Crystal, Symmetry, System, Theory, Remark, Result
ZnCdO₂, "Cm, No. 8", -, HSE06 hybrid DFT, -, volume per atom 14 A^3/atom
MgCd2Ga, Cmcm, -, r2SCAN meta-GGA, doubtful: it relaxed to a cell whose proportions differ from the given one's by over 8%, formation energy from the elements 0.0 eV/atom
RaIn2P2, P63/mmc, "Cd substituting for In, 1 in 12", MGGAC, "doubtful: the moment doesn't fit the electron count, so bands are partly filled on this k-mesh", cell spin magnetic moment 0.778 μ_B; maximum spin magnetic moment on a single atom 0.119 μ_B
Tl₂ReBr₆, "C2/m, No. 12", -, rVV10, not the ground state, electron band mass 0.82 m0
Zn₃CdGa₂N₂O₄, "P1, No. 1", -, HSE06 hybrid DFT, -, mixing energy relative to Zn₂GaNO₂ and Cd₂GaNO₂ in the Cmc21 structure 9.192 meV/atom
RhNi₃Si₂(110), "Pmc2₁, No. 26", 9.6 Å thin film, DFT-LDA, doubtful: it includes the strain energy of another functional's geometry, surface energy γ 2.8 J/m^2
Ge₂STe, "P2₁/m, No. 11", -, rSCAN, doubtful: it includes the strain energy of another functional's geometry, formation energy from the elements -0.1 eV/atom
Cd₂HgO₃, "R3̄m, No. 166", "cadmium-site bismuth (Bi_Cd), site fraction 1/8", DFT (PBEsol), -, density of electronic states g(E) within roughly 0.4 eV on either side of the Fermi level 0.168 states/eV per atom
CaYPt₂(110), "P4/mmm, No. 123", 12.2 Å thin film, HISS+SOC, doubtful, density of electronic states g(E) within roughly 0.2 eV on either side of the Fermi level 0.420 states/eV per atom
Ti3MoC4, I4/mmm, "(100) surface, 8.6 Å film", r2SCAN meta-GGA, -, surface energy γ 1.5 J/m^2
Ru₂Zn₁₁In, "P1, No. 1", closely spaced impurity pair, r²SCAN+D3(BJ)-ATM+SOC, -, density of electronic states g(E) within roughly 0.4 eV on either side of the Fermi level 0.353 states/eV per atom
HgGa4P4Se, R3m, -, DFT (PBEsol), -, wavenumber of the lowest-lying optical phonon at the Brillouin zone centre (negative if imaginary) 22.85 cm⁻¹